Calculated properties

Calculations on LaN2 (space group C2/c) with MACE-MPA-0 (machine-learned potential) yield a volume of 16 Å³ per atom.